Calculated properties

When a defect pair of F at the C position and Be at the Si position in 4H-SiC [P63mc] (4H polytype, charge -1, on the C site with 4 Si at 1.89 Å and the Si site with 4 C at 1.89 to 1.90 Å, atom: Be with 3 C at 1.81 to 1.86 Å and 1 F at 1.93 Å, part of the defect) is calculated with PBEsol ΔSCF on r2SCAN geometries (remark: such values missed their lab check, which had only other elements), the Be 1s binding energy minus that of beryllium substituting for silicon in charge state -2 is 1.27 eV.

We ran HSE06 ΔSCF on r2SCAN geometries on a defect pair of Be at an interstitial site and In at the Ga position in wurtzite GaN [P63mc] (charge +2, atom: Be with 3 N at 1.63 to 1.67 Å and 5 Ga at 2.24 to 2.57 Å, part of the defect) (remark: such values missed their lab check, which had only other elements) and found that its Be 1s binding energy minus that of beryllium substituting for gallium in charge state -1 is 2.66 eV.